Formula, Space group, Theory, Result
FeSbTe, P2₁/c, Boltzmann equation in r2SCAN+rVV10, "off-diagonal fraction κOD/κL at 300 K (BTE, r2SCAN) 0.79 %; ratio of maximum to minimum directional lattice thermal conductivity at 300 K from the Boltzmann transport equation with the r2SCAN functional 1.23; minimum principal component of κph(300 K) from the BTE at the r²SCAN level 15.10 W/m-K; mean relative phonon linewidth at 300 K (BTE, r2SCAN) 0.45 %; orientation-averaged phonon thermal conductivity at 300 K from r²SCAN Boltzmann transport calculations 17.14 W/m-K"
Zr₂As₃Se, P4mm, r²SCAN, "electron–phonon coupling constant times mean square phonon energy (r2SCAN, including any spin–orbit correction) 125 meV²; Allen–Dynes logarithmic average frequency 17.8 meV"